formula, symmetry, case, theory, computed bandgap [eV]
InSb3Se2Te4, Cm, -, HSE06@PBE, 0.41
iron(II) disulfide, -, "thin (001)-oriented layer, film thickness ~8 Å", LDA, 0.40